Calculated properties

formula, symmetry, system, theory, remark, ¹⁷⁷Hf Fermi contact hyperfine interaction [MHz], ¹⁷⁷Hf anisotropic hyperfine parameter b (A∥ = a + 2b) [MHz]
HfZrO4, Pc, "Zn on Hf's site, polar orthorhombic phase, Hf and Zr in alternate (001) planes, charge -1, spin 1/2, about C1 symmetry, nucleus: Hf with 7 O at 2.03 to 2.27 Å, 4.69 Å from the atom with the most spin", DD-PBE0 on HSE06 geometries, this charge is never the stable one; the isotropic part lacks core polarization, 3.28, 1.00
monoclinic hafnia, -, "point defect Se_O, charge -1, spin 1/2, on the O site with 3 Hf at a mean 2.08 Å, about C1 symmetry, nucleus: Hf with 7 O at 2.05 to 2.27 Å, 3.09 Å from the atom with the most spin", PBEsol on HSE06 geometries, "hardly checked against measurements for such a metal; the orbital term is left out, and may be large; the isotropic part lacks core polarization", -12.2, 5.61
zircon-type hafnium orthosilicate, -, "V_Hf-Ti_Hf, charge -1, spin 1/2, about C1 symmetry, nucleus: Hf with 8 O at 1.97 to 2.36 Å, 2.36 Å from the atom with the most spin", DD-PBE0 on HSE06 geometries, this charge is never the stable one; the isotropic part lacks core polarization, -12.6, -0.42